Calculated properties

Q: What does r2SCAN give for an O atom (bonded to 1 In, 1 Ga and 2 Zn; to 1 In and 3 Zn without the defect; 2.64 Å from the defect) at an O vacancy holding one H (charge -1; as H on metal; the missing O was bonded to 1 In, 1 Ga and 2 Zn; nearest metals Ga at 1.5 Å, Zn at 1.9 Å, In at 2.0 Å, Zn at 2.7 Å and Zn at 2.8 Å) in non-crystalline In–Ga–Zn oxide with [In]:[Ga]:[Zn] = 5:1:6 (remark: not checked against measurements; a learned potential made the glass; it may ionize in a larger cell; metals trap two of the electrons, and in HSE06 such forms are almost never as stable as charge +1; without the cell's charged background, about 0.2 eV higher per unit of positive charge; with the core hole its sign may differ)?
A: The initial-state O 1s core-level shift (CLS) from the mean O binding energy in the defect-free film is -0.60 eV and the initial-state chemical shift of the O 1s XPS binding energy from the same atom's defect-free value is -0.58 eV.

Q: What does r2SCAN give for an O atom (bonded to 2 In and 1 Ga; 3.24 Å from the defect) at an O vacancy (charge 0; the missing O was bonded to 2 In and 1 Ga; nearest metals Ga at 1.4 Å, In at 2.0 Å, In at 2.0 Å, Ga at 3.1 Å and Zn at 3.1 Å) in low-density amorphous InGaZnO4 (4.75 g/cm³) (remark: not checked against measurements; a learned potential made the glass; with the core hole its sign may differ)?
A: The initial-state O 1s core-level shift (CLS) from the mean O binding energy in the defect-free film is -0.32 eV and the initial-state chemical shift of the O 1s XPS binding energy from the same atom's defect-free value is -0.01 eV.

Q: What does r2SCAN give for an O atom (bonded to 1 Ga and 3 Zn; 3.97 Å from the defect) at an O vacancy with one H 2.3 Å away (charge -1; as H on metal; the missing O was bonded to 1 Ga and 3 Zn; the metals nearest to the vacant site are Zn at 1.3 Å, Ga at 1.5 Å, Zn at 2.0 Å, Zn at 2.4 Å and Zn at 3.5 Å) in amorphous Ga-Zn oxide (Ga:Zn = 1:5) (remark: not checked against measurements; a learned potential made the glass; metals trap two of the electrons, and in HSE06 such forms are almost never as stable as charge +1; without the cell's charged background, about 0.2 eV higher per unit of positive charge; with the core hole its sign may differ)?
A: The initial-state O 1s core-level shift (CLS) from the mean O binding energy in the defect-free film is -0.23 eV and the initial-state chemical shift of the O 1s XPS binding energy from the same atom's defect-free value is -0.35 eV.

Q: What does r2SCAN give for an O atom (neighbours Ga at 1.92 Å (which has 4 O), Zn at 1.95 Å (3 O), Zn at 2.00 Å (4 O), Ga at 2.12 Å (5 O); 2.38 Å from the defect) at an O vacancy holding two H (charge 0; as two H on metals; the missing O was bonded to 2 Ga and 1 Zn; nearest metals Ga at 2.0 Å, Zn at 2.0 Å, Ga at 2.3 Å, Ga at 3.2 Å and Ga at 3.2 Å) in amorphous Ga-Zn oxide (Ga:Zn = 2:1) (remark: not checked against measurements; a learned potential made the glass; with the core hole its sign may differ)?
A: The initial-state O 1s core-level shift (CLS) from the mean O binding energy in the defect-free film is 0.67 eV and the initial-state chemical shift of the O 1s XPS binding energy from the same atom's defect-free value is 1.64 eV.

Q: What does r2SCAN give for an O atom (bonded to 1 Ga and 3 Zn; 3.24 Å from the defect) at an O vacancy with one H 2.2 Å away (charge -1; as H on metal; the missing O was bonded to 1 Ga and 3 Zn; the metals nearest to the vacant site are Zn at 1.5 Å, Zn at 1.9 Å, Zn at 2.1 Å, Ga at 2.3 Å and Ga at 3.4 Å) in amorphous Ga-Zn oxide (Ga:Zn = 1:1) (remark: not checked against measurements; a learned potential made the glass; the structure isn't a minimum in HSE06; metals trap two of the electrons; without the cell's charged background, about 0.2 eV higher per unit of positive charge; with the core hole its sign may differ)?
A: The initial-state O 1s core-level shift (CLS) from the mean O binding energy in the defect-free film is -0.06 eV and the initial-state chemical shift of the O 1s XPS binding energy from the same atom's defect-free value is 0.03 eV.

Task: estimate the r2SCAN result for an O atom (bonded to 2 Ga and 1 Zn; 3.83 Å from the defect) at an O vacancy with one H 3.6 Å away (charge -1; as H on metal; the missing O was bonded to 1 Ga and 3 Zn; the metals nearest to the vacant site are Zn at 1.2 Å, Ga at 1.6 Å, Zn at 2.4 Å, Ga at 3.0 Å and Ga at 3.5 Å) in amorphous In-Ga-Zn oxide (In:Ga:Zn = 1:3:2) (remark: not checked against measurements; a learned potential made the glass; metals trap two of the electrons, and in HSE06 such forms are almost never as stable as charge +1; without the cell's charged background, about 0.2 eV higher per unit of positive charge; with the core hole its sign may differ).
Answer: initial-state O 1s core-level shift (CLS) from the mean O binding energy in the defect-free film -0.14 eV and initial-state chemical shift of the O 1s XPS binding energy from the same atom's defect-free value 0.02 eV

Task: estimate the r2SCAN result for an O atom (bonded to 3 Ga; 3.37 Å from the defect) at an O vacancy (charge +2; the missing O was bonded to 3 Ga; nearest metals Ga at 1.8 Å, Ga at 2.0 Å, Ga at 2.4 Å, Ga at 3.2 Å and Ga at 3.2 Å) in amorphous Ga-Zn oxide (Ga:Zn = 5:1) (remark: not checked against measurements; a learned potential made the glass; without the cell's charged background, about 0.2 eV higher per unit of positive charge; with the core hole its sign may differ).
Answer: initial-state O 1s core-level shift (CLS) from the mean O binding energy in the defect-free film 0.01 eV and initial-state chemical shift of the O 1s XPS binding energy from the same atom's defect-free value -0.11 eV

Task: estimate the r2SCAN result for an O atom (bonded to 1 In and 3 Zn; 2.88 Å from the defect) at an O vacancy holding one H (charge +1; as H on metal; the missing O was bonded to 1 In and 3 Zn; nearest metals Zn at 1.8 Å, In at 2.1 Å, Zn at 2.5 Å, Zn at 2.6 Å and Zn at 2.9 Å) in amorphous In-Zn oxide (In:Zn = 1:3) (remark: not checked against measurements; a learned potential made the glass; without the cell's charged background, about 0.2 eV higher per unit of positive charge; with the core hole its sign may differ).
Answer: initial-state O 1s core-level shift (CLS) from the mean O binding energy in the defect-free film 0.42 eV and initial-state chemical shift of the O 1s XPS binding energy from the same atom's defect-free value -0.03 eV

Task: estimate the r2SCAN result for an O atom (bonded to 1 In, 1 Ga and 1 Zn; 3.90 Å from the defect) at interstitial H (charge -1; as a hydroxyl; nearest metals Zn at 2.5 Å, Ga at 2.7 Å, In at 2.7 Å, Zn at 2.7 Å and In at 2.9 Å) in non-crystalline In–Ga–Zn oxide with [In]:[Ga]:[Zn] = 3:1:1 (remark: not checked against measurements; a learned potential made the glass; it may ionize in a larger cell; metals trap two of the electrons, and in HSE06 such forms are almost never as stable as charge +1; without the cell's charged background, about 0.2 eV higher per unit of positive charge; with the core hole its sign may differ).
Answer: initial-state O 1s core-level shift (CLS) from the mean O binding energy in the defect-free film 0.01 eV and initial-state chemical shift of the O 1s XPS binding energy from the same atom's defect-free value 0.12 eV

Task: estimate the r2SCAN result for an O atom (bonded to 3 In and 1 Ga; 2.67 Å from the defect) at an O vacancy (charge 0; the missing O was bonded to 4 In; nearest metals In at 1.8 Å, In at 1.9 Å, In at 2.4 Å, In at 2.5 Å and Ga at 3.5 Å) in amorphous In-Ga oxide (In:Ga = 2:1) (remark: not checked against measurements; a learned potential made the glass; with the core hole its sign may differ).
Answer: initial-state O 1s core-level shift (CLS) from the mean O binding energy in the defect-free film 0.07 eV and initial-state chemical shift of the O 1s XPS binding energy from the same atom's defect-free value 0.17 eV

Q: What does r2SCAN give for an O atom (bonded to 4 In; to 3 In without the defect; 3.67 Å from the defect) at an O vacancy holding one H (charge -1; as H on metal; the missing O was bonded to 2 In and 2 Zn; nearest metals Zn at 2.1 Å, Zn at 2.2 Å, In at 2.5 Å, In at 2.5 Å and In at 3.2 Å) in amorphous ternary oxide containing indium and zinc in a mole ratio of 2 to 1 (remark: not checked against measurements; a learned potential made the glass; the structure isn't a minimum in HSE06; it may ionize in a larger cell; metals trap two of the electrons, and in HSE06 such forms are almost never as stable as charge +1; includes a lasting rearrangement of the glass; without the cell's charged background, about 0.2 eV higher per unit of positive charge; with the core hole its sign may differ)?
A: The initial-state O 1s core-level shift (CLS) from the mean O binding energy in the defect-free film is 0.12 eV and the initial-state chemical shift of the O 1s XPS binding energy from the same atom's defect-free value is -0.09 eV.

Q: What does r2SCAN give for an O atom (bonded to 2 Ga and 1 Zn; 2.42 Å from the defect) at an O vacancy (charge +2; the missing O was bonded to 2 Ga and 1 Zn; nearest metals Ga at 2.1 Å, Ga at 2.4 Å, Ga at 2.8 Å, Ga at 3.0 Å and Zn at 3.2 Å) in amorphous In-Ga-Zn oxide (In:Ga:Zn = 1:4:1) (remark: not checked against measurements; a learned potential made the glass; without the cell's charged background, about 0.2 eV higher per unit of positive charge; with the core hole its sign may differ)?
A: The initial-state O 1s core-level shift (CLS) from the mean O binding energy in the defect-free film is 0.12 eV and the initial-state chemical shift of the O 1s XPS binding energy from the same atom's defect-free value is 0.04 eV.

Q: What does r2SCAN give for an O atom (bonded to 3 In and 1 Zn; 3.24 Å from the defect) at an O vacancy (charge +2; the missing O was bonded to 2 In, 1 Ga and 1 Zn; nearest metals In at 2.4 Å, In at 2.5 Å, Ga at 2.6 Å, Zn at 2.9 Å and Zn at 3.0 Å) in non-crystalline In–Ga–Zn oxide with [In]:[Ga]:[Zn] = 3:2:1 (remark: not checked against measurements; a learned potential made the glass; without the cell's charged background, about 0.2 eV higher per unit of positive charge; with the core hole its sign may differ)?
A: The initial-state O 1s core-level shift (CLS) from the mean O binding energy in the defect-free film is 0.17 eV and the initial-state chemical shift of the O 1s XPS binding energy from the same atom's defect-free value is 0.11 eV.

Task: estimate the r2SCAN result for an O atom (bonded to 3 In and 1 Ga; 2.72 Å from the defect) at an O vacancy holding two H (charge +2; as one H on metal and a hydroxyl; the missing O was bonded to 3 Ga; nearest metals Ga at 1.9 Å, Ga at 2.0 Å, Ga at 2.4 Å, In at 3.3 Å and Ga at 3.3 Å) in amorphous ternary oxide containing indium and gallium in a mole ratio of 1 to 1 (remark: not checked against measurements; a learned potential made the glass; without the cell's charged background, about 0.2 eV higher per unit of positive charge; with the core hole its sign may differ).
Answer: initial-state O 1s core-level shift (CLS) from the mean O binding energy in the defect-free film 0.21 eV and initial-state chemical shift of the O 1s XPS binding energy from the same atom's defect-free value 0.17 eV

Q: What does r2SCAN give for an O atom (bonded to 3 In; 3.97 Å from the defect) at interstitial H (charge -1; as a hydroxyl; nearest metals In at 2.6 Å, In at 2.6 Å, In at 2.7 Å, In at 2.8 Å and In at 3.1 Å) in non-crystalline In–Ga–Zn oxide with [In]:[Ga]:[Zn] = 10:1:1 (remark: not checked against measurements; a learned potential made the glass; it may ionize in a larger cell; metals trap two of the electrons, and in HSE06 such forms are almost never as stable as charge +1; without the cell's charged background, about 0.2 eV higher per unit of positive charge; with the core hole its sign may differ)?
A: The initial-state O 1s core-level shift (CLS) from the mean O binding energy in the defect-free film is -0.06 eV and the initial-state chemical shift of the O 1s XPS binding energy from the same atom's defect-free value is -0.02 eV.

Q: What does r2SCAN give for an O atom (bonded to 2 Ga and 1 Zn; 2.65 Å from the defect) at an O vacancy holding one H (charge +1; as H on metal; the missing O was bonded to 2 In and 1 Zn; nearest metals In at 2.0 Å, Zn at 2.1 Å, In at 2.1 Å, Zn at 2.9 Å and Ga at 3.6 Å) in non-crystalline In–Ga–Zn oxide with [In]:[Ga]:[Zn] = 2:1:2 (remark: not checked against measurements; a learned potential made the glass; without the cell's charged background, about 0.2 eV higher per unit of positive charge; with the core hole its sign may differ)?
A: The initial-state O 1s core-level shift (CLS) from the mean O binding energy in the defect-free film is 0.58 eV and the initial-state chemical shift of the O 1s XPS binding energy from the same atom's defect-free value is 0.28 eV.

Q: What does r2SCAN give for an O atom (bonded to 4 In; 2.98 Å from the defect) at an O vacancy holding one H (charge +1; as H on metal; the missing O was bonded to 3 In; nearest metals In at 2.1 Å, In at 2.3 Å, In at 2.4 Å, Zn at 3.1 Å and In at 3.8 Å) in amorphous ternary oxide containing indium and zinc in a mole ratio of 5 to 1 (remark: not checked against measurements; a learned potential made the glass; without the cell's charged background, about 0.2 eV higher per unit of positive charge; with the core hole its sign may differ)?
A: The initial-state O 1s core-level shift (CLS) from the mean O binding energy in the defect-free film is 0.43 eV and the initial-state chemical shift of the O 1s XPS binding energy from the same atom's defect-free value is 0.25 eV.

Q: What does r2SCAN give for an O atom (bonded to 1 Ga and 3 Zn; 3.29 Å from the defect) at interstitial H (charge +1; as a hydroxyl; nearest metals Zn at 2.3 Å, Zn at 2.4 Å, Ga at 2.5 Å, Zn at 2.5 Å and Zn at 2.5 Å) in amorphous ternary oxide containing gallium and zinc in a mole ratio of 1 to 2 (remark: not checked against measurements; a learned potential made the glass; without the cell's charged background, about 0.2 eV higher per unit of positive charge; with the core hole its sign may differ)?
A: The initial-state O 1s core-level shift (CLS) from the mean O binding energy in the defect-free film is 0.90 eV and the initial-state chemical shift of the O 1s XPS binding energy from the same atom's defect-free value is 0.12 eV.

Task: estimate the r2SCAN result for an O atom (neighbours Zn at 1.93 Å (which has 4 O), Zn at 1.94 Å (3 O), Zn at 2.15 Å (4 O), In at 2.22 Å (5 O); 2.66 Å from the defect) at an O vacancy holding one H (charge +1; as H on metal; the missing O was bonded to 1 In and 3 Zn; nearest metals In at 1.8 Å, Zn at 2.1 Å, Zn at 2.3 Å, Zn at 3.1 Å and Zn at 3.3 Å) in amorphous ternary oxide containing indium and zinc in a mole ratio of 1 to 1 (remark: not checked against measurements; a learned potential made the glass; includes a lasting rearrangement of the glass; without the cell's charged background, about 0.2 eV higher per unit of positive charge; with the core hole its sign may differ).
Answer: initial-state O 1s core-level shift (CLS) from the mean O binding energy in the defect-free film 0.15 eV and initial-state chemical shift of the O 1s XPS binding energy from the same atom's defect-free value 0.65 eV

Task: estimate the r2SCAN result for an O atom (bonded to 2 In and 1 Zn; to 2 In and 2 Zn without the defect; 3.86 Å from the defect) at an O vacancy (charge +2; the missing O was bonded to 2 In and 1 Zn; nearest metals In at 2.1 Å, Zn at 2.2 Å, In at 2.3 Å, Zn at 2.6 Å and Zn at 3.2 Å) in amorphous ternary oxide containing indium and zinc in a mole ratio of 1 to 2 (remark: not checked against measurements; a learned potential made the glass; without the cell's charged background, about 0.2 eV higher per unit of positive charge; with the core hole its sign may differ).
Answer: initial-state O 1s core-level shift (CLS) from the mean O binding energy in the defect-free film -0.48 eV and initial-state chemical shift of the O 1s XPS binding energy from the same atom's defect-free value -0.02 eV

Q: What does r2SCAN give for an O atom (bonded to 2 Ga; to 3 Ga without the defect; 2.69 Å from the defect) at an O vacancy holding two H (charge 0; as two H on metals; the missing O was bonded to 3 Ga; nearest metals Ga at 1.9 Å, Ga at 2.3 Å, Ga at 2.7 Å, Ga at 3.0 Å and Ga at 3.3 Å) in amorphous In-Ga oxide (In:Ga = 1:2) (remark: not checked against measurements; a learned potential made the glass; includes a lasting rearrangement of the glass; with the core hole its sign may differ)?
A: The initial-state O 1s core-level shift (CLS) from the mean O binding energy in the defect-free film is -0.24 eV and the initial-state chemical shift of the O 1s XPS binding energy from the same atom's defect-free value is -0.12 eV.

Task: estimate the r2SCAN result for an O atom (of a hydroxyl; neighbours Zn at 1.93 Å (which has 4 O), Zn at 1.97 Å (4 O); H at 0.982 Å; 0.98 Å from the defect) at interstitial H (charge +1; as a hydroxyl; nearest metals Zn at 2.4 Å, Zn at 2.6 Å, Zn at 2.6 Å, Zn at 2.8 Å and Zn at 2.9 Å) in amorphous ternary oxide containing indium and zinc in a mole ratio of 1 to 5 (remark: not checked against measurements; a learned potential made the glass; includes a lasting rearrangement of the glass; without the cell's charged background, about 0.2 eV higher per unit of positive charge; with the core hole its sign may differ).
Answer: initial-state O 1s core-level shift (CLS) from the mean O binding energy in the defect-free film 0.01 eV and initial-state chemical shift of the O 1s XPS binding energy from the same atom's defect-free value -0.11 eV

Q: What does r2SCAN give for an O atom (neighbours Ga at 1.83 Å (which has 4 O), Ga at 1.97 Å (5 O), In at 2.07 Å (4 O); 2.43 Å from the defect) at an O vacancy holding one H (charge +1; as H on metal; the missing O was bonded to 1 In and 2 Ga; nearest metals Ga at 1.7 Å, In at 2.2 Å, Ga at 2.8 Å, Ga at 3.0 Å and Ga at 3.3 Å) in amorphous ternary oxide containing indium and gallium in a mole ratio of 1 to 5 (remark: not checked against measurements; a learned potential made the glass; includes a lasting rearrangement of the glass; without the cell's charged background, about 0.2 eV higher per unit of positive charge; with the core hole its sign may differ)?
A: The initial-state O 1s core-level shift (CLS) from the mean O binding energy in the defect-free film is 0.50 eV and the initial-state chemical shift of the O 1s XPS binding energy from the same atom's defect-free value is 0.51 eV.

Task: estimate the r2SCAN result for an O atom (bonded to 3 In; 3.05 Å from the defect) at an O vacancy (charge +2; the missing O was bonded to 3 In and 1 Ga; nearest metals In at 2.2 Å, Ga at 2.2 Å, In at 2.3 Å, In at 2.5 Å and In at 3.3 Å) in amorphous ternary oxide containing indium and gallium in a mole ratio of 3 to 1 (remark: not checked against measurements; a learned potential made the glass; the structure isn't a minimum in HSE06; without the cell's charged background, about 0.2 eV higher per unit of positive charge; with the core hole its sign may differ).
Answer: initial-state O 1s core-level shift (CLS) from the mean O binding energy in the defect-free film -0.52 eV and initial-state chemical shift of the O 1s XPS binding energy from the same atom's defect-free value 0.21 eV

Q: What does r2SCAN give for an O atom (bonded to 4 In; 3.14 Å from the defect) at interstitial H (charge +1; as a hydroxyl; nearest metals In at 2.6 Å, In at 2.7 Å, In at 2.8 Å, In at 2.9 Å and In at 2.9 Å) in amorphous In2O3 (a-In2O3) (remark: not checked against measurements; a learned potential made the glass; without the cell's charged background, about 0.2 eV higher per unit of positive charge; with the core hole its sign may differ)?
A: The initial-state O 1s core-level shift (CLS) from the mean O binding energy in the defect-free film is 0.35 eV and the initial-state chemical shift of the O 1s XPS binding energy from the same atom's defect-free value is 0.14 eV.

Task: estimate the r2SCAN result for an O atom (bonded to 1 In and 2 Ga; 3.70 Å from the defect) at interstitial H (charge -1; as a hydroxyl; nearest metals Ga at 2.3 Å, Ga at 2.4 Å, In at 2.7 Å, In at 2.8 Å and In at 3.0 Å) in non-crystalline In–Ga–Zn oxide with [In]:[Ga]:[Zn] = 2:3:1 (remark: not checked against measurements; a learned potential made the glass; metals trap two of the electrons, and in HSE06 such forms are almost never as stable as charge +1; includes a lasting rearrangement of the glass; without the cell's charged background, about 0.2 eV higher per unit of positive charge; with the core hole its sign may differ).
Answer: initial-state O 1s core-level shift (CLS) from the mean O binding energy in the defect-free film -0.26 eV and initial-state chemical shift of the O 1s XPS binding energy from the same atom's defect-free value -0.03 eV

Q: What does r2SCAN give for an O atom (bonded to 1 In, 1 Ga and 2 Zn; 3.95 Å from the defect) at an O vacancy (charge +2; the missing O was bonded to 3 In and 1 Zn; nearest metals In at 2.1 Å, In at 2.4 Å, In at 2.7 Å, Zn at 2.8 Å and Zn at 3.4 Å) in amorphous In-Ga-Zn oxide (In:Ga:Zn = 2:1:3) (remark: not checked against measurements; a learned potential made the glass; includes a lasting rearrangement of the glass; without the cell's charged background, about 0.2 eV higher per unit of positive charge; with the core hole its sign may differ)?
A: The initial-state O 1s core-level shift (CLS) from the mean O binding energy in the defect-free film is 0.34 eV and the initial-state chemical shift of the O 1s XPS binding energy from the same atom's defect-free value is 0.10 eV.